## Heusler Co2MnSi (#225), on the lattice of Co2MnGa
DFT-PBEsol results
elastic constant C12: 156.2 GPa
elastic constant C44: 138.1 GPa
max. atomic spin moment ms: 2.975 μB
Hill-averaged Poisson ratio: 0.279
polycrystalline longitudinal sound velocity: 6.789 km s⁻¹
transverse acoustic velocity vT in polycrystalline form: 3.760 km s⁻¹
expt.: unstrained Co2MnSi (L21, Fm-3m): ordered moment = 3.6 μB (for Mn)

## ordered Ga0.5Al0.5As0.5Sb0.5 (#156), +1% biaxial strain in the (0001) plane
SCAN results
hole effective mass (harmonic mean over directions): 0.149 m_0

## S4Se4VW3 (#156), on the lattice of TaW3S4Se4
DFT-PBE results
calculated band gap Eg: 0.00 eV

## O4SiTi (#216)
DFT (LDA) results
mean atomic volume: 20.1 Å³ per atom